DFT results

PBEsol predicts that MgSnZn6O8 (space group Cm) (remark: doubtful: the cell and its end members may not have kept one structure) has a MgZn3O4–SnZn3O4 mixing energy (Cm endmembers as reference) of 27.17 meV per atom.